1. Ti4PtLi [P4/mmm], (110)-plane biaxial strain: -2.4%: PBEsol+DMFT maximum PM-phase persistent d-shell moment 0.111 Bohr magnetons, instantaneous d-shell moment (maximum over sites) 1.714 Bohr magnetons, effective mass enhancement 1.158